Simulation summary

La2YTe3 (P-62m) / r2SCAN / density 6.25 g/cm³ / cohesive energy 4.80 eV/atom / states at Fermi level 0.299 per eV per atom